Computed values

Q: What does GGA-PBEsol give for the (100) surface of Mg7InSn2 [I4/mmm] (7.2 Å film)?
A: The surface energy is 0.6 J/m².

Task: estimate the GGA-PBEsol result for the (11-20) facet of rhombohedral Pt2TiZrSi2 [R3m] (4.2 Å thick).
Answer: surface energy 2.1 J/m²

Task: estimate the HSE12 result for the (0 1 0) facet of orthorhombic Bi2NbCaO8 [Cmmm] (10.7 Å thick) (remark: doubtful: it includes the strain energy of another functional's geometry).
Answer: surface energy 0.5 J/m²

Q: What does PBEsol+U give for the (0001) facet of hexagonal CmCl3 [P63/m] (4.1 Å thick)?
A: The surface energy is 0.1 J/m².

Task: estimate the GGA-PBEsol result for the (1 1 0) facet of cubic CuPd2Mg [Fm-3m] (6.4 Å thick).
Answer: surface energy 1.5 J/m²

Q: What does HSEsol give for the (1 1 0) facet of tetragonal RuW2Ta3 [P4/mmm] (6.8 Å thick) (remark: doubtful: it includes the strain energy of another functional's geometry)?
A: The surface energy is 3.5 J/m².

Q: What does GGA-PBEsol give for the (10-11) facet of rhombohedral Co6Ru [R-3] (12.4 Å thick)?
A: The surface energy is 3.0 J/m².

Task: estimate the r²SCAN result for the (10-10) facet of trigonal RhGe4 [P3121] (3.6 Å thick).
Answer: surface energy 1.0 J/m²

Task: estimate the r²SCAN result for the (1 0 0) facet of tetragonal HgCu2SiS4 [I-42m] (5.4 Å thick).
Answer: surface energy 0.6 J/m²

Task: estimate the HISS+SOC result for the (10-10) facet of delafossite GaCuO2 (6.9 Å thick) (remark: doubtful: it includes the strain energy of another functional's geometry).
Answer: surface energy 2.5 J/m²

Q: What does GGA-PBEsol give for the (1 0 0) facet of orthorhombic MnBiO3 [Pnma] (5.6 Å thick)?
A: The surface energy is 0.6 J/m².

Q: What does r²SCAN give for the (001) surface of LiVSi2O6 [C2/c] (9.9 Å film)?
A: The surface energy is 1.4 J/m².